PBEsol predicts that cleavage through a sheet of Ir on Co sites in the (0001) plane of Co [P63/mmc] (4.78 Ir per nm² or 1 per 4 primitive cells of the plane, neutral cell, cut between atomic planes 1.98 Å apart) (remark: this method missed its lab check) has a change in relaxed ideal work of fracture per Ir atom (energy at the new surface minus that in the bulk, negative if embrittling) of -0.24 eV and a change in relaxed work of separation ΔW_sep/W_sep,0 relative to the pure crystal of -3.6 %.